DFT results

| compound | symmetry | functional | result |
|---|---|---|---|
| Sr<sub>3</sub>Mn<sub>2</sub>NbO<sub>9</sub> | P-3m1 | HSE06 | calculated min. direct gap 1.67 eV |
| Sr<sub>2</sub>Au<sub>3</sub>Ga<sub>2</sub> | Cmcm | r2SCAN | calculated band gap 0.00 eV |